First-principles data

We ran r²SCAN+rVV10 on rhombohedral Ba₂O₃Tl₂ in R3̄m and found that its ρ_calc is 7.92 g/cc, its energy relative to competing phases is 50 meV per atom and its E_coh is 4.44 eV per atom.

When LiNbO2 in P-6m2 is calculated with DFT (r2SCAN), the ρ_calc is 5.72 g/cc, the energy relative to competing phases is 14 meV per atom and the E_coh is 6.02 eV per atom.

When La2GaAl3 in Fmmm is calculated with DFT (r2SCAN), the ρ_calc is 4.70 g/cc, the energy relative to competing phases is 16 meV per atom, the E_coh is 4.18 eV per atom and the DOS(E_F) is 0.52 per eV per atom.

When MgMn6Sn4Si2 in P6/mmm is calculated with DFT (r2SCAN), the ρ_calc is 6.66 g/cc, the energy relative to competing phases is 82 meV per atom, the E_coh is 3.45 eV per atom and the DOS(E_F) is 0.40 per eV per atom.

When tetragonal Al₈MgTi₇ in I4/mmm is calculated with DFT (r2SCAN), the ρ_calc is 3.65 g/cc, the energy relative to competing phases is 31 meV per atom, the E_coh is 4.34 eV per atom and the DOS(E_F) is 0.50 per eV per atom.

When triclinic BrHoO₄W in P1̄ is calculated with DFT (r2SCAN), the ρ_calc is 6.62 g/cc and the energy relative to competing phases is -14 meV per atom.

When trigonal C₄Hf₅S₂ in P3̄m1 is calculated with DFT (r2SCAN), the ρ_calc is 10.10 g/cc, the E_coh is 7.45 eV per atom and the DOS(E_F) is 0.133 per eV per atom.

When rhombohedral MgS₂V in R3̄m is calculated with r²SCAN+rVV10, the ρ_calc is 3.47 g/cc, the energy relative to competing phases is 65 meV per atom and the E_coh is 4.68 eV per atom.

We ran r²SCAN+rVV10 on LiHCO3 in P-1 and found that its ρ_calc is 1.98 g/cc, its energy relative to competing phases is -16 meV per atom and its E_coh is 5.02 eV per atom.

When trigonal Ag₃Au₅Pt₄ in P3̄m1 is calculated with DFT (r2SCAN), the ρ_calc is 17.44 g/cc, the energy relative to competing phases is 22 meV per atom, the E_coh is 4.07 eV per atom and the DOS(E_F) is 0.36 per eV per atom.

When Ni-diopside (CaNiO₆Si₂) is calculated with DFT (r2SCAN), the ρ_calc is 3.82 g/cc, the energy relative to competing phases is -10 meV per atom and the E_coh is 6.10 eV per atom.

We ran DFT (r2SCAN) on tetragonal HfO₄Th in I4₁/a and found that its ρ_calc is 9.78 g/cc, its energy relative to competing phases is 81 meV per atom and its E_coh is 7.87 eV per atom.

We ran DFT (r2SCAN) on orthorhombic sodium bismuth sulfide in Ccc2 and found that its ρ_calc is 5.14 g/cc, its energy relative to competing phases is 9 meV per atom and its E_coh is 3.19 eV per atom.

We ran DFT (r2SCAN) on Cs2Zr11Al3Sb2 in I4/mmm and found that its ρ_calc is 5.65 g/cc, its E_coh is 4.81 eV per atom and its DOS(E_F) is 0.792 per eV per atom.

We ran DFT (r2SCAN) on Al2SiO5 in Pnnm and found that its ρ_calc is 3.15 g/cc, its energy relative to competing phases is -5 meV per atom and its E_coh is 6.46 eV per atom. As measured, Al2SiO5 (Pnnm) has a density of 3.15 g/cm³ (andalusite, printed as specific gravity).

We ran DFT (r2SCAN) on trigonal Al₅BiLa₁₂Mg₃Se₂₇ in P3 and found that its ρ_calc is 5.45 g/cc, its energy relative to competing phases is 37 meV per atom and its E_coh is 4.79 eV per atom.

We ran DFT (r2SCAN) on Mo3As in Pm-3n and found that its ρ_calc is 10.02 g/cc, its E_coh is 4.95 eV per atom and its DOS(E_F) is 0.565 per eV per atom.

When Ca3P2 in Ia-3 is calculated with DFT (r2SCAN), the ρ_calc is 2.01 g/cc, the energy relative to competing phases is 17 meV per atom and the E_coh is 3.92 eV per atom. Measurements on Ca3P2 (tetragonal) find a density of 2.51 g/cm³ (288 K).

We ran DFT (r2SCAN) on PdSiTe in P213 and found that its ρ_calc is 7.22 g/cc, its energy relative to competing phases is 150 meV per atom, its E_coh is 3.93 eV per atom and its DOS(E_F) is 0.14 per eV per atom.

When orthorhombic AgAl₃Ga₂Ti₂ in Pmmm is calculated with DFT (r2SCAN), the ρ_calc is 5.63 g/cc, the E_coh is 3.94 eV per atom and the DOS(E_F) is 0.348 per eV per atom.

When orthorhombic Mg₃O₁₂S₂Se in Cmcm is calculated with DFT (r2SCAN), the ρ_calc is 3.30 g/cc, the energy relative to competing phases is 5 meV per atom and the E_coh is 4.58 eV per atom.

We ran DFT (r2SCAN) on tetragonal AsO₅Ta in P4₁2₁2 and found that its ρ_calc is 5.11 g/cc, its energy relative to competing phases is 11 meV per atom and its E_coh is 5.75 eV per atom.

We ran HSEsol on monoclinic Ag₇As₁₆BGeIn₂₄Se₁₅ in Cm and found that its ρ_calc is 5.71 g/cc and its energy relative to competing phases is 59 meV per atom.

We ran DFT (r2SCAN) on tetragonal AlPSe₄SiZn₂ in I4̄ and found that its ρ_calc is 4.36 g/cc, its energy relative to competing phases is 21 meV per atom and its E_coh is 3.48 eV per atom.